{"formula": "quartz (SiO2)", "sg": "P3221", "case": "antimony-on-silicon substitution, charge 0, spin 1/2, about C1 symmetry, nucleus: O with 1 Si at 1.61 Å and 1 Sb at 1.91 Å, 1.91 Å from the atom with the most spin", "xc": "DD-PBE0 on HSE06 geometries", "¹⁷O isotropic hyperfine coupling constant [MHz]": -37.9, "anisotropic ¹⁷O hyperfine coupling constant b (A∥ = a + 2b) [MHz]": -3.52, "electric quadrupole interaction constant eQV_zz/h of O-17 [MHz]": -6.89, "∫(ρ↑ − ρ↓) dV over the atom's Voronoi cell [electrons]": 0.019}
{"formula": "the gas-phase dissociative ionization e⁻ + Si(NEtMe)(OMe)2 → Si(OMe)2 + NEtMe⁺ (rearranged) + 2 e⁻", "xc": "ωB97M-V//ωB97X-D3(BJ)", "remark": "not checked against measurements", "thermodynamic energy threshold E_thr at 0 K [eV]": 6.93}
{"formula": "diamond cubic Si", "sg": "Fd-3m", "case": "Au on Si's site next to interstitial O, charge -1, Cs symmetry, local vibrational mode: the highest of 2, an asymmetric Si-O-Si stretch", "xc": "r2SCAN meta-GGA", "harmonic ¹⁶O → ¹⁸O isotope shift for the defect O atom [cm⁻¹]": -50.2}
{"formula": "N on O's site in amorphous InGaZnO4", "case": "mean over sites", "xc": "HSE06 hybrid DFT", "remark": "a learned potential made the glass; not checked against measurements, and a related check on crystals missed", "E(1+/1-) - E_VBM [eV]": 1.55}
{"formula": "elementary step Zn(C2H5)* → Zn* + C2H5* on the (111) surface of copper", "xc": "r2SCAN+rVV10//rev-vdW-DF2", "remark": "this method puts whole depositions too far uphill", "ΔE of reaction with adsorbates at infinite separation [eV]": 0.56}
{"formula": "BeO", "sg": "P63mc", "case": "intrinsic I_2 fault on the (0001) plane, ε_⊥ = −3% (tension positive), energies as enthalpies at the resulting constant normal stress", "xc": "LDA on r2SCAN geometries", "remark": "not checked against measurements", "planar fault energy [mJ/m²]": 87.5}
{"formula": "amorphous multicomponent oxide with In, Ga and Zn cations in a mole ratio of 4:1:1", "case": "O atom (bonded to 3 In and 1 Ga; 3.12 Å from the defect) at an O vacancy holding one H (charge -1; as H on metal; the missing O was bonded to 3 In and 1 Zn; nearest metals Ga at 1.7 Å, In at 1.7 Å, In at 2.5 Å, In at 2.9 Å and Zn at 3.2 Å)", "xc": "r2SCAN meta-GGA", "remark": "such values missed their lab check; a learned potential made the glass; metals trap two of the electrons, and in HSE06 such forms are almost never as stable as charge +1; the sign means little, as η is near 1", "¹⁷O quadrupolar coupling constant C_Q [MHz]": 2.54, "electric-field-gradient (EFG) asymmetry η": 0.97}
{"formula": "3C-SiC", "case": "arsenic-on-carbon substitution, defects of charge +1, ignoring scattering from mobile carriers", "xc": "PBEsol (partly with r2SCAN force constants) + T-matrix and Boltzmann transport", "remark": "the same calculation in r2SCAN missed its lab check on dopants that give free carriers; the defect's scattering is probably a little low; may not be converged in the phonon mesh; rough, as it's largely extrapolated to long waves", "lattice part of the thermal conductivity at 300 K with 1 × 10²¹ defects per cm³ [W/m-K]": 79.2}
{"formula": "hydroxyl-covered (0001) face of alpha-Al2O3 bearing 15.3 bridged OH groups per square nanometre", "case": "O atom (in C3H8AlO2; bonded to C and Al; accepting an H bond from O) of the adsorbed product of the step O-AlMe(OiPr)* + H2O → O-Al(OH)(OiPr)* + CH4 (earlier: AlMe2(OiPr) monomer binds at O-H and loses Me as CH4), surface concentration Γ = 0.73 nm⁻²", "xc": "HSE06 ΔSCF on r2SCAN+rVV10 geometries", "remark": "not checked against measurements; the product may have lower forms", "O 1s core-level shift with respect to O bound to C and Al in gaseous dimethylaluminum isopropoxide [eV]": -1.92}
{"formula": "TiSi2", "sg": "Fddd", "case": "randomly distributed substitutional Ge on Si sites, c = 6.2/100 per lattice site, or 9% relative to Si sites only", "xc": "LDA on PBEsol geometries", "N(E_F) [states/(eV atom)]": 0.39}
{"formula": "clean Mo(110) surface", "case": "tricarbonyl(cycloheptatriene)molybdenum adsorbed on a full inhibitor layer of bis(dimethylamino)dimethylsilane (bound by SiMe2(NMe2)2 → SiC6H17N2* + ½ H2; 2.0 per nm²), less one molecule per cell,, 1.54 nm² slab cell, gas phase at 10 Pa", "xc": "transition-state theory on optB88-vdW//r2SCAN+rVV10", "remark": "not checked against measurements; the adsorbed molecule has taken so much charge that it has all but reacted; with estimated vibrations", "log10(θ) at adsorption-desorption equilibrium for the intact molecule, 250 °C, reactions ignored": 0.0}
{"formula": "gaseous ReI4", "case": "name: rhenium tetraiodide", "xc": "binary-encounter-Bethe (BEB) theory on Hartree-Fock orbitals with an ωB97M-V threshold", "remark": "not checked against measurements; its ionization threshold is unsure; Hartree-Fock's electronic state may differ from DFT's", "total ionization cross section at an incident electron energy of 50 eV [Å²]": 24.2, "total ionization cross section at an incident electron energy of 70 eV [Å²]": 24.0, "total ionization cross section at an incident electron energy of 100 eV [Å²]": 22.1, "total ionization cross section at an incident electron energy of 200 eV [Å²]": 16.3, "total ionization cross section at an incident electron energy of 500 eV [Å²]": 9.06, "total ionization cross section at an incident electron energy of 1000 eV [Å²]": 5.37}
{"formula": "wurtzite AlN", "case": "hydrogen in an interstitial position, lowest-energy state along the hop path", "xc": "HSE06 hybrid DFT", "remark": "a rival form or path lies close; not checked against measurements", "relaxation volume at charge +1, Fermi level at the top of the valence band [Å3]": 5.4, "relaxation volume for q = +1, E_F at the CBM [Å3]": 12.4}
{"formula": "Pb2ZrTiO6", "sg": "R3m", "case": "aluminum-on-lead substitution, Wyckoff 3a site, 9-fold coordinated by O, mean neighbour distance 2.77 Å", "xc": "DD-RSH-CAM", "remark": "this method missed its lab check", "E(1+/0) - E_VBM [eV]": 3.08, "E_CBM - E(1+/0) [eV]": 1.31}
{"formula": "an interstitial N2 molecule in amorphous In-Zn oxide (In:Zn = 1:2)", "case": "at a site beside a void where it rests at charge 0 as an N2 molecule, with N bonded to no metal, and N bonded to Zn at 2.39 Å, Fermi level at the conduction band minimum, against N2 gas", "xc": "HSE06 (relaxed in HSE06)", "remark": "a learned potential made the glass; not checked against measurements; without dispersion; one site in one model; includes a lasting rearrangement of the glass", "formation energy of the defect in the 0 charge state [eV]": 1.73}
{"formula": "a 5-layer stack of WSe2 in AbA CaC BcB CbC BaB stacking", "case": "sites lettered from the bottom, anions in capitals", "xc": "HSE06-D3(BJ) on r2SCAN+rVV10 geometries", "remark": "not checked against measurements", "electrostatic potential offset between vacuum plateaus (top minus bottom) [mV]": 46.1, "out-of-plane polarization P_2D (positive upward) [pC/m]": 0.408}
{"formula": "hydrogenated amorphous silicon carbide (SiC:H) with 42% H (modelled as Si40C44H60)", "case": "reaction Si-C + NH3 → Si-NH2 + H-C of one molecule with one Si-C bond, at one 1.91 Å bond picked as typical, with the attacked Si bonded to 4 C, and the leaving C to 1 H and 3 Si at angles of 107°, 111° and 115° to the bond", "xc": "r2SCAN on r2SCAN+rVV10 geometries", "remark": "the same calculation in r2SCAN+rVV10 missed its lab check on reaction energies; the glass is a bond-switching model; other bonds change too", "reaction energy relative to the gas-phase molecule and the pristine glass (negative = exothermic) [eV]": 2.73}
{"formula": "amorphous HfO2 film surface with an areal OH density of 6.7/nm²", "case": "reaction PH3 → PH2* + H*, cell footprint 1.19 nm²", "xc": "optB88-vdW//r2SCAN+rVV10", "remark": "not checked against measurements; one patch of a glass that a learned potential made; other bonds change too", "energy change of reaction from isolated reactants to adsorbed products [eV]": 1.20}
{"formula": "gaseous GeN⁺", "case": "triplet, cation of: germanium mononitride", "xc": "r2SCAN-D4//ωB97X-D3(BJ)", "remark": "the singlet is spin-contaminated, so the true gap is probably about twice this", "triplet-to-singlet electronic energy change [eV]": 0.38}
{"formula": "reaction Ru(cymene)(chd)* → Ru(cyclo[CH2CHCHCHCHCH])(cymene)* + H* on Ru(0001) precovered with 10.1 H per nm²", "case": "1.59 nm² cell, chd: 1,3-cyclohexadiene, cymene: p-cymene", "xc": "RPBE//rev-vdW-DF2", "remark": "the search may have missed a lower arrangement of the layer; the reactant is unbound in this method, so this means little", "forward activation barrier from the adsorbed reactant [eV]": 0.00}
{"formula": "InAl7N8", "sg": "Cm", "case": "lanthanum-on-aluminum substitution, ordered-alloy cell, site 2a, N coordination number 4, mean interatomic distance to these N atoms 1.91 Å", "xc": "r2SCAN with HSE06 band edges", "remark": "such peaks were too low in GaN", "free-to-bound emission peak (radiative electron capture, initial q = +1) [eV]": 3.45}
{"formula": "β-Si3N4", "sg": "P63/m", "case": "hydrogen in an interstitial position, charge 0, spin 1/2, about C3h symmetry, nucleus: N with 3 Si at 1.74 Å, 2.44 Å from the atom with the most spin, mean of 3 alike", "xc": "DD-PBE0 on HSE06 geometries", "remark": "this charge is never the stable one", "¹⁴N Fermi contact hyperfine constant [MHz]": 4.97, "¹⁴N anisotropic hyperfine constant b (A∥ = a + 2b) [MHz]": 2.67, "¹⁴N quadrupole coupling constant e²qQ/h [MHz]": -2.32, "∫(ρ↑ − ρ↓) dV over the atom's Voronoi cell [electrons]": 0.043}
{"formula": "3C-SiC (F-43m) with N on 6.25% of the Si sites (3.0×10²¹ cm⁻³)", "case": "periodic array of neutral dopants, at the undoped r2SCAN lattice, site symmetry 3m, no spin-orbit coupling", "xc": "LAK on r2SCAN geometries", "remark": "not checked against measurements; the valence band edge is ill-defined", "computed mean energy of the majority-spin N p level in the gap (above the valence band edge) [eV]": 1.17, "computed bottom of the majority-spin N p level in the gap (above the valence band edge) [eV]": 0.92, "computed top of the majority-spin N p level in the gap (above the valence band edge) [eV]": 1.41, "occupancy of the majority-spin N p level in the band gap [%]": 100, "share on N of the majority-spin N p level in the gap [%]": 36}
{"formula": "amorphous In-Ga mixed oxide with a molar In-to-Ga ratio of 3:1", "case": "O atom (bonded to 3 In and 1 Ga; 3.87 Å from the defect) at an O vacancy holding two H (charge 0; as two H on metals; the missing O was bonded to 1 In and 2 Ga; nearest metals Ga at 1.9 Å, Ga at 2.0 Å, In at 2.3 Å, In at 3.2 Å and Ga at 3.2 Å)", "xc": "r2SCAN meta-GGA", "remark": "not checked against measurements; a learned potential made the glass; with the core hole its sign may differ", "O 1s XPS binding energy shift (initial-state approximation) referenced to the mean of all O sites in the defect-free film [eV]": -0.30, "initial-state ΔBE(O 1s) vs. the same atom without the defect [eV]": 0.13}
{"formula": "amorphous multicomponent oxide with In, Ga and Zn cations in a mole ratio of 1:2:1", "case": "In atom (bonded to 5 O; 3.99 Å from the defect) at interstitial H (charge -1; as a hydroxyl; nearest metals In at 2.6 Å, Ga at 2.6 Å, In at 2.6 Å, Ga at 2.9 Å and Ga at 3.3 Å)", "xc": "r2SCAN meta-GGA", "remark": "not checked against measurements; a learned potential made the glass; metals trap two of the electrons, and in HSE06 such forms are almost never as stable as charge +1; includes a lasting rearrangement of the glass; without the cell's charged background, about 0.2 eV higher per unit of positive charge; with the core hole its sign may differ", "In 1s XPS binding energy shift (initial-state approximation) referenced to the mean of all In sites in the defect-free film [eV]": -0.12, "initial-state ΔBE(In 1s) vs. the same atom without the defect [eV]": 0.06}
{"formula": "Gd-substituted polar orthorhombic ZrO2 with Gd on 6.25% of cation sites and 1.56% of the O sites vacant to compensate it", "case": "(111)-oriented film at 0% biaxial strain, single Zr30Gd2O63 special quasirandom structure", "xc": "DFT-LDA", "remark": "not checked against measurements", "mean static k value at fixed strain": 27.8, "out-of-plane static relative permittivity of the film, strain-clamped": 26.8, "direction-averaged optical permittivity": 5.41, "ε_11^S (static, a = long axis)": 21.3, "low-frequency dielectric constant along [010], clamped cell": 27.3, "static dielectric constant along the polar c axis at fixed strain": 34.9}
{"formula": "aqueous-phase conversion of [WO2(C4H4O6)(OH)]⁻ to [WO2(C4H3O6)(OH)(H2O)]²⁻ that consumes H2O and liberates H⁺", "case": "ligand, in any protonation state: L-tartrate", "xc": "ωB97M-V/SMD//B3LYP-D4 with 12 explicit outer waters", "remark": "this method missed its lab check; the method's mean absolute error on like measurements is 1.6 log units", "pKa value at 25 °C": 3.1, "standard reaction Gibbs energy at 25 °C [kJ mol⁻¹]": 17.9}
{"formula": "adsorbed layer of H atoms on Si-terminated TaSi2(10-12)", "case": "1.53 nm² of surface per periodic cell", "xc": "optB88-vdW//rev-vdW-DF2", "remark": "not checked against measurements", "mean formation energy per adsorbate at 0.7 per nm², against H2(g) [eV]": -0.33, "mean formation energy per adsorbate at 2.0 per nm², against H2(g) [eV]": -0.32, "mean formation energy per adsorbate at 3.9 per nm², against H2(g) [eV]": -0.23, "mean formation energy per adsorbate at 7.9 per nm², against H2(g) [eV]": -0.19, "mean formation energy per adsorbate at 9.8 per nm², against H2(g) [eV]": -0.19, "mean formation energy per adsorbate at 13.8 per nm², against H2(g) [eV]": -0.19}
{"formula": "Cu2O(100) with 5.6 bridging OH per nm² (a model of copper's native oxide), carrying the product of O-H* + Ru(PhEt)(Et-chd) → O-Ru(PhEt)(Et-chd·H)*", "case": "reaction Ru(PhEt)(Et-chd·H)* + H2 → RuH(PhEt)(Et-chd·H)* + H* (with that H on an atom that held the fragment), 1.43 nm² cell, gas at 10 Pa", "xc": "transition-state theory on r2SCAN+rVV10", "remark": "not checked against measurements; a by-product's leaving isn't counted; a lower path may exist; a product has no bond to the surface, and might desorb; other bonds change too; with estimated vibrations", "log10(net TOF / s⁻¹) at 150 °C, without competing reactions": -10.6, "log10(net TOF / s⁻¹) at 250 °C, without competing reactions": -7.9, "log10(net TOF / s⁻¹) at 350 °C, without competing reactions": -5.9, "log10(net TOF / s⁻¹) at 450 °C, without competing reactions": -4.8}
{"formula": "polar orthorhombic ZrO2 (Pca21) with clustered Ge dopants on 12.5% of the cation sites", "case": "stress: 0, cell: Zr28Ge4O64, polarization switching: homogeneous, path: via tetragonal", "xc": "r2SCAN+rVV10", "average anion displacement during polarization switching, measured against the cations [Å]": 0.400, "effective charge of an anion over its travel [e]": -1.92}
{"formula": "Ti on S's site in free-standing monolayer 1T-SnS2", "xc": "HSE06 hybrid DFT", "remark": "the same atoms are lower as another defect; such sites, shapes and spins missed their lab check", "total magnetic moment (spin only) in charge state 0 [Bohr magnetons]": 2, "d(Ti–S) to the nearest neighbour at q = 0 [Å]": 2.38, "Bader net charge on titanium in charge state 0 [e]": 1.55, "total magnetic moment (spin only) in charge state -1 [Bohr magnetons]": 1, "d(Ti–S) to the nearest neighbour at q = -1 [Å]": 2.39, "Ti height above the top atomic layer in charge state -1 [Å]": 0.16}
{"formula": "the reaction CH* → C* + H* on Al-terminated Al3Ta(110)", "xc": "optB88-vdW//rev-vdW-DF2", "remark": "the same calculation in rev-vdW-DF2 missed its lab check", "forward activation barrier from the adsorbed reactant [eV]": 1.85}